Within rev-vdW-DF2, MgCp2 adsorbed on bare Pt(111) (molecular adsorption, coverage 0.94 nm⁻²) (remark: partly dissociated, with a bond stretched by over 18%) is found to have a d_min(Mg_ads-Pt_surf) of 2.64 Å.